Computed values

With HSE06, we obtain for mercury substituting for indium (Hg_In) in cubic In2O3 (charge 0, spin 1/2, on the In site with 6 O at a mean 2.19 Å, about C2 symmetry, nucleus: In with 6 O at 2.11 to 2.22 Å, 4.17 Å from the atom with the most spin, mean of 2 alike) (remark: the isotropic part lacks core polarization) an isotropic hyperfine coupling constant a_iso for ¹¹⁵In of -23.9 MHz and an axial component of the ¹¹⁵In hyperfine tensor, (A∥ − a_iso)/2 of -0.50 MHz.